Calculated properties

MgF2(110), ligand transfer F* + GeCl4 → Cl* + GeFCl3, which hands Cl to a top Mg atom (originally bonded to 5 F), 1.58 nm^2 surface supercell; HSE06-D3(BJ)//r²SCAN+rVV10 (remark: r2SCAN+rVV10 missed its lab check on barriers; the products lie above the transition state; the saddle covers only part of the step); barrier height measured from the adsorbed state 0.53 eV; transition-state energy relative to the separated reactants -0.31 eV
hydroxylated HfO2 (monoclinic) (-111), 2.3 terminal + 2.3 bridging OH/nm^2, reaction O-H* + V(NMe2)4 → O-V(NMe2)3* + HNMe2 (first ligand exchange), periodic surface cell, 1.31 nm²; RPBE//r²SCAN+rVV10 (remark: r2SCAN+rVV10 missed its lab check on barriers; a lower path may exist); ΔE‡ (from the adsorbed state) 0.39 eV; transition-state energy relative to the separated reactants 1.47 eV; energy barrier of the reverse surface reaction, from adsorbed products 0.58 eV